{"compound": "cubic NbAlPbSrO₆", "space_group": "F-43m", "method": "DFT (r2SCAN)", "remark": "doubtful: the cell and its end members may not have kept one structure", "mixing energy relative to Sr₂AlNbO₆ and Pb₂AlNbO₆ in the Fm-3m structure [meV/atom]": -0.456}